Co5Cu2 (P3m1), Pt substituting for Co (site 10 of 10), 10% Pt by r²SCAN => density of states within about 0.4 eV of the Fermi level 0.652 states/eV per atom, spin polarisation near the Fermi level -57.87 %, net spin moment of the cell 15.74 μB, largest spin moment on one atom 1.837 μB
La2Se5Sn (Pbam), (100) face, 8.1 Å thick layer by GGA-PBEsol => surface energy 0.42 J/m²
HfPdSb (Pnma), (010) face, 4.4 Å thick layer by PET-MAD-S 1.6 (machine-learned potential) => surface energy 1.02 J/m²
Ge2Ni3SiTi3 (P-62m), (10-10) face, 16.0 Å thick layer by HSE12s (remark: doubtful: it includes the strain energy of another functional's geometry) => surface energy 2.46 J/m²